DFT results

1. amorphous In-Ga-Zn-O (In:Ga:Zn = 3:2:1), O atom (bonded to 4 In; 3.00 Å from the defect) at an O vacancy holding one H (charge +1; as H on metal; the missing O was bonded to 3 In and 1 Ga; nearest metals In at 2.1 Å, In at 2.3 Å, In at 2.3 Å, Ga at 2.4 Å and Ga at 3.7 Å): LAK on r2SCAN geometries (remark: such values missed their lab check; a learned potential made the glass) quadrupole coupling C_Q of ¹⁷O -1.54 MHz